Computed values

At the r2SCAN meta-GGA level, Tb4ZnSe3 in #139 shows an elongation of the Wulff shape of 1.02, an ECS flatness of 1, a Wulff-shape surface energy Σγ_hkl A_hkl/ΣA_hkl of 0.71 J/m2, a formation energy at a particle size of 5 nm of -1.503 eV per atom and a contribution of {001} to the surface area of the equilibrium crystal shape (ECS) of 32.9 %.